With r²SCAN ΔSCF, we obtain for an O atom (neighbours Ga at 1.90 Å (which has 4 O), Zn at 2.02 Å (4 O), In at 2.13 Å (5 O), In at 2.32 Å (5 O); 1.67 Å from the defect) at an O vacancy (charge +2; the missing O was bonded to 2 In, 1 Ga and 1 Zn; nearest metals Ga at 1.6 Å, Zn at 2.1 Å, In at 2.6 Å, In at 2.8 Å and Zn at 3.4 Å) in non-crystalline In–Ga–Zn oxide with [In]:[Ga]:[Zn] = 2:1:2 (remark: not checked against measurements; a learned potential made the glass; without the cell's charged background, about 0.2 eV higher per unit of positive charge) an O 1s BE shift vs. mean O BE of the defect-free film of 0.45 eV. Calculations on an O atom (neighbours In at 2.10 Å (which has 5 O), In at 2.17 Å (5 O), In at 2.26 Å (6 O), In at 2.35 Å (6 O); 2.31 Å from the defect) at an O vacancy (charge +2; the missing O was bonded to 2 In and 2 Ga; nearest metals In at 2.3 Å, Ga at 2.5 Å, In at 2.6 Å, Ga at 3.0 Å and Ga at 3.3 Å) in amorphous InGaZnO4 with a low mass density of 5.53 g cm⁻³ (1 eV broadening, energies calibrated against the measured ZnO peak) with r²SCAN with half a core hole (remark: not checked against measurements; a learned potential made the glass) yield an O K-edge σ_abs at peak 1 of 2 of 1.16 Mb and a σ_peak (O K-edge, 2nd of 2 peaks) of 0.93 Mb.